DFT results

Compound & Space group & Method & Result \\
\hline
rhombohedral Li8PdO6 & #148 & DFT-r2SCAN & ab-plane hole mass 3.5 m0; c-axis hole mass m_h,c 3.4 m0 \\
rhombohedral CuNbO3 & #148 & DFT-r2SCAN & ab-plane hole mass 9.1 m0; c-axis hole mass m_h,c 9.5 m0 \\
tetragonal Ba4CaZr5O15 & #123 & DFT-r2SCAN & ab-plane hole mass 2.0 m0; c-axis hole mass m_h,c 7.8 m0 \\
tetragonal Ag2HgSiSe4 & #121 & r²SCAN+rVV10 & ab-plane hole mass 0.60 m0; c-axis hole mass m_h,c 25 m0 \\
monoclinic Sr3SeO6 & #9 & DFT-r2SCAN & b-axis hole mass m_h,b 20 m0; hole mass 13° off [10−1] 27 m0; hole mass 13° off [101] 31 m0 \\
rhombohedral ZnHfN2 & #166 & DFT-r2SCAN & ab-plane hole mass 0.53 m0; c-axis hole mass m_h,c 0.93 m0 \\
monoclinic Co(C10H8N2)(C2O4) & #5 & r²SCAN+rVV10 & b-axis hole mass m_h,b 1.7 m0 \\
Pb2Cu(OH)4Cl2 & P4mm & r²SCAN+rVV10 & c-axis hole mass m_h,c 0.64 m0 \\
monoclinic BaSrH2F6 & #15 & DFT-r2SCAN & m* of holes at 4° from the normal to (001) 7.2 m0; b-axis hole mass m_h,b 15 m0; hole effective mass at 4° from the a axis 22 m0 \\
orthorhombic ScAsS3 & #62 & r²SCAN+rVV10 & b-axis hole mass m_h,b 0.91 m0; hole effective mass along [100] 1.1 m0; c-axis hole mass m_h,c 1.6 m0 \\
NiAl2Br8 & C2/c & r²SCAN+U+rVV10 & m* of holes at 23° from the normal to (001) 5.1 m0; hole mass 4° off [10−1] 5.8 m0; b-axis hole mass m_h,b 6.2 m0 \\
monoclinic zirconium(IV) fluoride & #14 & DFT-r2SCAN & m* of holes at 8° from the normal to (001) 6.8 m0; b-axis hole mass m_h,b 20 m0; hole effective mass at 8° from the a axis 21 m0 \\